DFT results

We ran r²SCAN on Y2OsB6 (Pbam) and found that its G-modulus is 198 GPa, its Young's modulus E is 455 GPa, its Poisson ratio (ν) is 0.15, its ρ_calc is 7.45 g/cm3, its bulk modulus is 215 GPa and its universal elastic anisotropy index is 0.04.
We ran r²SCAN on C₃Ta₂Y₂ (C2/m) and found that its calculated energy gap including spin-orbit interaction is 0.00 eV.
When Ca₄Cl₁₂Na₃Rb (Im-3) is calculated with r2SCAN+rVV10, the cell volume per atom is 26.7 A^3/atom.
When KPb2InBr6 (R3) is calculated with r2SCAN+rVV10 shifted to the HSE06 gap, the direct absorption onset at α = 1 μm⁻¹ is 3.39 eV, the calculated absorption edge offset above E_g is 0.12 eV, the direct absorption onset at α = 10 μm⁻¹ is 3.55 eV, the α_dir(589 nm) is 0.00 per μm and the limiting efficiency of a 0.5-micrometre-thick solar cell based on the direct absorption spectrum is 1.6 %.
We ran r²SCAN on C₃La₂N₆ (C2/m) and found that its single-crystal elastic constant C46 is -0.3 GPa.
We ran r²SCAN on C₃TaTi₅ (C2/m) and found that its single-crystal elastic constant C44 is 103 GPa, its single-crystal elastic constant C55 is 153 GPa, its single-crystal elastic constant C66 is 97.9 GPa, its single-crystal elastic constant C15 is -9.9 GPa, its single-crystal elastic constant C25 is 9.9 GPa and its single-crystal elastic constant C35 is -1.5 GPa.
We ran HSE on RbAsClF3 (P-1) and found that its calculated direct band gap is 5.93 eV and its calculated energy gap including spin-orbit interaction is 5.82 eV.
When Sb₂Ti₆Zn (P-62m) is calculated with r²SCAN, the Sb 5p orbital occupancy per atom is 3.8 and the mean energy of the filled antimony 5p states measured from the Fermi level is -3.72 eV.
When InO₆RhSb (P-31c) is calculated with r²SCAN, the magnetic moment per atom is 0.11 μ_B/atom.
When Ag₃AuMg₃Zn₂ (P-62m) is calculated with r²SCAN, the R(450 nm) is 71 %, the R(550 nm) is 71 %, the R(633 nm) is 75 % and the R(650 nm) is 77 %.
We ran r²SCAN on As₂BaCu₃ (C2/m) and found that its DOS(E_F) is 0.33 per eV per atom.
When In₅Ni₂Sc₄ (P2/m) is calculated with r²SCAN, the NN Ni–Ni separation is 2.56 angstrom, the first-neighbor distance r(Sc–Ni) is 2.61 angstrom, the first-neighbor distance r(Ni–In) is 2.77 angstrom and the NN In–In separation is 2.97 angstrom.